Calculated properties

[hybrid DFT (HSE06)] YFeF6 (100) surface (C2/m), 5.2 Å thick film: ionization potential = 10.53 eV
[DFT (r2SCAN)] Nb3Sb (Pm-3n), Ta at the Nb position (TaNb), 1 out of 24: lattice constant a = 5.278 Å, mean distance from the doped site to its 14 nearest neighbours = 3.065 Å, change in volume per atom = -0.007 %
[DFT (r2SCAN)] K2Li2SSe (P4mm), neutral S antisite on the Se site (SSe), cell size N_atoms = 24: mean outward shift of the defect site's first shell of neighbours = -0.052 Å, largest shift of a host atom = 0.053 Å
[hybrid DFT (HSE06)] SrPtAs (11-20) surface (P-6m2), 8.5 Å thick film: work function = 3.63 eV